Calculated properties

Task: estimate the DFT-r2SCAN result for LaAu (R-3m).
Answer: formation energy -0.80 eV per atom

Task: estimate the MS2 result for Li2MnSiSe4 (I-42m, tetragonal) (+0.75% (001) biaxial strain).
Answer: magnetic moment 0.62 μB per atom

Q: What does SevenNet-l3i5 (machine-learned potential) give for TiWO5 (Amm2, orthorhombic) (-3% (010) biaxial strain)?
A: The energy relative to the unstrained cell is 37.07 meV/atom and the mean in-plane stress, positive in tension is -15.47 GPa.

Q: What does PET-OMat-S (machine-learned potential) give for IrCoNi2Al4 (I4mm, tetragonal)?
A: The bulk modulus is 175 GPa.

Q: What does DFT (LDA) give for MnGe3Te4 (R-3m, rhombohedral)?
A: The largest spin moment on one atom is 0.063 μB.

Task: estimate the DFT-PBEsol result for trinickel silicide (Pm-3m, cubic).
Answer: volume 10.4 Å³ per atom

Task: estimate the DFT-PBEsol result for Na2LiSbS4 (C2, monoclinic) (remark: doubtful: the cells may differ in a second way, such as a distortion that only some of them made, so their differences needn't come from the stated change).
Answer: energy relative to the I-4 order with 100% unlike pairs 36.01 meV/atom

Q: What does DFT-r2SCAN give for GdNi4In (F-43m)?
A: The density of states within about 0.2 eV of the Fermi level is 0.654 states/eV per atom, the spin polarisation near the Fermi level is 15.40 % and the largest spin moment on one atom is 6.830 μB.

Q: What does SOGGA give for Ta5Cr4 (I4/mmm)?
A: The calculated band gap is 0.00 eV.

Task: estimate the DFT-PBEsol result for Fe8PtNi (P3m1, trigonal).
Answer: formation energy 0.18 eV per atom

Task: estimate the DFT-PBEsol result for Cu2Ni2TeO6 (C2/m).
Answer: volume 11.0 Å³ per atom

Q: What does PBEsol+DMFT give for CrHfTaC3 (Imm2)?
A: The largest lasting moment of a d shell in the paramagnet is 2.001 μB and the largest instantaneous moment of a d shell is 2.596 μB.